DFT results

DFT (PBE) gives wurtzite aluminum nitride (P63mc, no. 186) a static permittivity of 8.7. In the lab, AlN (P63mc) shows a static permittivity of 8.5 (2H).
DFT (PBEsol) gives LiZnPS4 (I-4) a static permittivity of 7.7.
DFT (PBEsol) gives CaZn2P2 (P-3m1, no. 164) (remark: doubtful) a static permittivity of 19.2.
DFT (PBEsol) predicts that anatase TiO2 (I41/amd) (at 4 GPa) has a static permittivity of 44.5. When TiO2 (anatase, I41/amd) at ambient pressure is measured, the static permittivity is 31 (average over directions).
DFT (PBEsol) predicts that YScInN3 (Imm2) (+1.8% shear strain between [001] and [100]) has a static permittivity of 53.0.
PBE+D3(BJ) gives ZnPb3O4 (P4mm) (+1% uniaxial strain along [100], other dimensions held) a static permittivity of 16.3.
PBE+D3(BJ) predicts that molybdenum sulfide selenide (P-3m1, no. 164) (+2.4% isotropic strain within the (0001) plane) has a static permittivity of 14.3.
DFT (PBEsol) predicts that 2H-gallium phosphide (applied [0001]–[11-20] shear of +5.4%) (remark: doubtful) has a static permittivity of 12.4. Experimentally, unstrained GaP (zincblende, F-43m) has a static permittivity of 11.1 (300 K).
DFT (r2SCAN) gives spinel Y2CdS4 (pressure: 1.5 GPa) a static permittivity of 12.6.
DFT (PBEsol) predicts that rhombohedral perovskite lanthanum aluminate (+3% (11-20) biaxial strain, out-of-plane dimension fixed) has a static permittivity of 36.1. In the lab, unstrained LaAlO3 (pseudocubic, R-3c) shows a static permittivity of 24.
PBE+D3(BJ) gives 2H-WSe2 (P63/mmc) (+3% shear strain between [1-100] and [0001]) a static permittivity of 13.3. When unstrained WSe2 (P63/mmc) is measured, the static permittivity is 9 (along c).
DFT (LDA) gives MgZnS2 (P-4m2) a static permittivity of 7.7.